DFT results

crystal, symmetry, theory, remark, calculated VBM–CBM gap [eV]
Ag8Se, "I4/mmm, tetragonal", HSE06, -, 0.0
Mg3TeO6, R-3, G0W0 with spin-orbit coupling, -, 6.5
BiIr2Sm5, "I4/mcm, tetragonal", r2SCAN, 4f levels left out, 0.0
Ti5Bi4Sr2O18, "P1, triclinic", r2SCAN+rVV10, -, 2.7
SnHfO4, "P2/c, monoclinic", DD-r2SCANH with spin-orbit coupling, -, 6.3
indium selenide bromide, "P2_1/c, monoclinic", HSE06, -, 2.7
Sn3SrS4, "R-3m, rhombohedral", r2SCAN+rVV10, -, 0.3
YAP (yttrium orthoaluminate), -, HSE06, -, 7.4